Simulation summary

Calculations on InSiO$_3$ [P$\bar{3}$1m, #162] with HSE06 hybrid DFT yield a computed band gap of 4.37 eV.
With r2SCAN meta-GGA, we obtain for MnLiKCl$_6$ [P312, #149] (remark: doubtful) a hole mass (harmonic mean over directions) of 4.353 m_e.
With HISS, we obtain for a film, in (010) orientation, of InPt$_2$Y (approximately 9 Å thick, indexed in the unit cell of the ordered structure) a work function of 4.19 eV.
With r2SCAN meta-GGA, we obtain for Pd$_4$MoNb [Pmmm, #47] a lattice constant a of 2.785 Å, a lattice constant b of 3.940 Å, a lattice constant c of 8.323 Å, a density of 11.18 g/cm³, a mean distance to the nearest neighbour of 2.748 Å and a shortest distance between two atoms of 2.715 Å.
With MS-B86bl, we obtain for the point defect $\mathrm{V_{Mg}}^{0}$ (9-fold site) in ScLa$_3$Mg$_4$ [P4/mmm, #123] (simulation box of 32 atoms) a density of states within about 0.4 eV of the Fermi level of 1.099 states/eV per atom.
Calculations on AuMg$_3$ [P6$_3$cm, #185] with DFT (PBEsol) yield a formation energy of -0.42 eV/atom.
Calculations on the point defect $\mathrm{V_{Pd}}^{0}$ in Pd$_3$CaS$_4$ [Pm$\bar{3}$n, #223] (simulation box of 32 atoms) with r2SCAN meta-GGA yield a mean outward shift of the defect site's first shell of neighbours of 0.024 Å and a largest shift of a host atom of 0.059 Å.
Calculations on Nb$_6$VZr [Amm2, #38] with DFT (PBEsol) yield a density of states within about 0.4 eV of the Fermi level of 1.493 states/eV per atom.
Calculations on a (100)-oriented surface of AlSb (aluminum antimonide) [P4$_2$/mnm, #136] (11.2 Å thick) with HSE06 hybrid DFT (remark: doubtful: it includes the strain energy of another functional's geometry) yield a surface energy of 0.44 J/m2.
Calculations on Sr4NiPd3Se8 [C2/m] with SevenNet-0 (machine-learned potential) yield a volume of 26.1 Å³/atom.
With DFT (PBEsol), we obtain for the point defect $\mathrm{Li_{Zn}}$ in ZnRh$_3$ [I4/mmm, #139] (substitution level 1/8) a density of states within about 0.4 eV of the Fermi level of 0.890 states/eV per atom.
With DFT (PBEsol), we obtain for the (110) surface of Pd3Se [Cmcm] (4.5 Å film) a surface energy of 1.25 J/m2.
With PET-MAD-S 1.6 (machine-learned potential), we obtain for RbLiSe [P4/nmm] a volume of 26.6 Å³/atom.
Calculations on a (11$\bar{2}$0)-oriented surface of KAsF$_6$ (potassium hexafluoroarsenate) [R$\bar{3}$m, #166] (3.7 Å thick) with r²SCAN+D3(BJ)-ATM yield an electron affinity of 2.89 eV.
Calculations on Se incorporated on the S sublattice (Se_S) (next to 2 Nb and 1 Ta) in a sheet of HfNb2S8Ta (1 out of 24) with DFT (PBEsol) yield a work function of 5.51 eV.
Calculations on the point defect $\mathrm{V_{Zn}}^{0}$ (6-fold site) in Al$_2$Zn$_{13}$ [R$\bar{3}$m, #166] (30-site supercell, μ_Al at the Al-rich limit) with PET-OMat-S (machine-learned potential) yield a formation energy of 0.42 eV.
With vdW-DF2, we obtain for a (10$\bar{1}$0)-oriented Sn$_2$RuLa$_6$ surface [P$\bar{6}$2m, #189] (21.8 Å thick) a density of states within about 0.2 eV of the Fermi level of 1.225 states/eV per atom.
Calculations on a (11$\bar{2}$0)-oriented BiHf$_4$AsP$_2$ surface [P$\bar{6}$m2, #187] (3.7 Å thick) with HSE06 hybrid DFT yield a density of states within about 0.2 eV of the Fermi level of 0.376 states/eV per atom.
With HSE06 hybrid DFT, we obtain for the (11-20) surface of BaLaNi2As2 [P-3m1] (6.2 Å film) a work function of 3.38 eV.
Calculations on a (100)-oriented PdRhSrP$_2$ surface [I$\bar{4}$m2, #119] (8.3 Å thick) with r²SCAN+rVV10 yield a surface energy of 1.11 J/m2.
Calculations on a (100)-oriented GaPtNb$_6$ surface [I4/mmm, #139] (4.8 Å thick) with r2SCAN meta-GGA yield a work function of 4.46 eV.
Calculations on RbTl3Ta2S2Br10 [Pmm2] with TPSS (remark: doubtful) yield a hole mass (harmonic mean over directions) of 1.426 m_e.
With AK13, we obtain for the point defect $\mathrm{Si_{Sn}}$ (5-fold site) in Sn$_4$Sr$_4$O$_{11}$ [Pm, #6] (substitution level 1/8) a computed widest gap near the Fermi level of 1.480 eV and a computed gap between filled and empty levels of 1.480 eV.
With HSE06 hybrid DFT, we obtain for a (010)-oriented Cd$_2$MgSSe$_2$ surface [Cmc2$_1$, #36] (3.6 Å thick) a computed smallest direct gap of 3.220 eV.
Calculations on a (100)-oriented beta-zirconium monosilicide surface (9.3 Å thick) with r²SCAN+D3(BJ)-ATM yield a density of states within about 0.2 eV of the Fermi level of 0.671 states/eV per atom.
Calculations on InSr$_5$Ge$_2$ [Fmmm, #69] with HSE06 hybrid DFT yield a density of states within about 0.4 eV of the Fermi level of 0.598 states/eV per atom.
Calculations on the point defect $\mathrm{V_{O}}^{0}$ (site 10 of 10) in ordered Ta$_{0.5}$Nb$_{1.5}$O$_5$ [P1, #1] (simulation box of 28 atoms) with HLE16 yield a computed widest gap near the Fermi level of 1.721 eV and a computed gap between filled and empty levels of 0.180 eV.
Calculations on Zr substituting for Sr in SrCaGe [P31m] (1 in 9) with SevenNet-l3i5 (machine-learned potential) yield a substitution energy of 1.09 eV.
Calculations on the point defect $\mathrm{Tl_{In}}$ in BiInO$_3$ (bismuth indate) [R3c, #161] (substitution level 1/8) with HSE06 hybrid DFT yield a substitution energy of 2.67 eV.
With r2SCAN meta-GGA, we obtain for a neutral C vacancy (site 2 of 3) in Si5C3 [P3m1] (32-atom cell, Si-rich) a formation energy of -0.91 eV.
With DFT (PBEsol), we obtain for Au$_2$PdLa$_3$Mg$_3$ [P$\bar{6}$2m, #189] a density of states within about 0.2 eV of the Fermi level of 0.873 states/eV per atom, a shear modulus (Hill average) of 19.45 GPa, a Young's modulus (Hill average) of 53.07 GPa, an elastic constant C11 of 85.94 GPa, an elastic constant C12 of 44.11 GPa and an elastic constant C13 of 62.60 GPa.
Calculations on a (0001)-oriented Al$_3$Ir surface [P6$_3$/mmc, #194] (11.6 Å thick) with r2SCAN meta-GGA yield a surface energy of 1.52 J/m2.